Formula; System; Functional; Remark; Fermi-contact term A_iso for Al-27, atom of highest spin density, q = +1 [MHz]
V_O near the a-Al2O3/a-SiO2 interface; within a-Al2O3, 5.2 Å beyond interface 1, first shell of 4 Al; HSE06; "one site in one model; this method missed its lab check"; 299.7